Compound  System  Theory  Remark  Result
binding of the CH$_2$N$_5$⁻ anion to [Sn(H$_2$O)$_5$]²⁺ yielding [Sn(CH$_3$N$_5$)(OH)(H$_2$O)$_2$]⁺ + 2 H$_2$O in water  ligand, in any protonation state: 5-aminotetrazolate  ωB97M-V/SMD//B3LYP-D4 with 12 explicit outer waters  this method missed its lab check; the method's mean absolute error on like measurements is 1.8 log units  common logarithm of the equilibrium binding constant at 25 °C 1.1; standard reaction free energy ΔG° at 25 °C -6.4 kJ mol⁻¹
reaction [La(H$_2$O)$_9$]³⁺ + NH$_2$OH ⇌ [La(NH$_2$OH)(H$_2$O)$_7$]³⁺ + 2 H$_2$O in aqueous solution  ligand, in any protonation state: hydroxylamine  ωB97M-V/C-PCM//B3LYP-D4 with no outer waters  the same calculation in ωB97M-V/SMD missed its lab check  common logarithm of the equilibrium binding constant at 25 °C -3.6